Within GGA-PBEsol, ordered PtI0.5Br1.5 [#1] (ε_biax = -3% in the (001) plane) is found to have a lowest optical phonon at the zone centre (negative if imaginary) of 32.65 cm⁻¹. Within PET-OMat-S+D3(BJ) (machine-learned potential), AgGaMn2Se4 [#121] (lattice parameters set to AgCd2GaSe4 values) is found to have a lowest optical phonon at the zone centre (negative if imaginary) of 47.17 cm⁻¹. Within EAM (force field), CuMg3Ni2 [#65] is found to have a lowest optical phonon at the zone centre (negative if imaginary) of -71.26 cm⁻¹. Within HSE, RuRh2Pt [I-4m2] is found to have a lowest optical phonon at the zone centre (negative if imaginary) of 152.4 cm⁻¹. Co2NiTa2V [#12] was studied in r²SCAN, where its lowest optical phonon at the zone centre (negative if imaginary) equals 108.6 cm⁻¹. BeCdSe2 [#122] was studied in GGA-PBEsol, where its lowest optical phonon at the zone centre (negative if imaginary) equals 57.73 cm⁻¹, its mean electronic relative permittivity equals 6.986, its mean lattice thermal conductivity at 300 K equals 7.541 W/(m K), its lattice thermal conductivity across the c axis at 300 K equals 7.957 W/(m K), its lattice thermal conductivity along the c axis at 300 K equals 6.709 W/(m K) and its mean lattice thermal conductivity at 300 K with a single isotope of each element equals 7.782 W/(m K). Within r2SCAN+D3(BJ), N9Sb [#148] (at a pressure of 8 GPa) is found to have a lowest optical phonon at the zone centre (negative if imaginary) of 81.38 cm⁻¹. Within EAM (force field), PdTi [#51] (lattice parameters set to TiAg values) is found to have a lowest optical phonon at the zone centre (negative if imaginary) of 63.23 cm⁻¹.